First-principles data

Formula; Space group; Method; Remark; Hole effective mass m_h* harmonically averaged over directions [mₑ]
CaPbSn2O6; Amm2, #38; PBE; doubtful; 1.624